First-principles data

| compound | system | theory | remark | energy change on moving the solute from a substitutional site in bulk Al to the most stable segregation site [eV] |
|---|---|---|---|---|
| Zn at the Σ11 (113)[1-10] symmetric tilt grain boundary in fcc Al | one solute atom per 0.93 nm² | RPBE | the same calculation in r2SCAN missed its lab check | -0.06 |